First-principles data

At the r²SCAN level, an In atom (bonded to 5 O; to 6 O without the defect; 2.42 Å from the defect) at an O vacancy holding one H (charge +1; as H on metal; the missing O was bonded to 2 In and 1 Ga; nearest metals Ga at 1.8 Å, In at 2.0 Å, In at 2.4 Å, Zn at 3.2 Å and Zn at 3.3 Å) in melt-quenched amorphous InGaZnO4 (quench rate 3 K/ps) (remark: such values missed their lab check, which had only other elements; a learned potential made the glass) shows a quadrupole coupling C_Q of ¹¹⁵In of 357 MHz and a field-gradient asymmetry η of 0.27.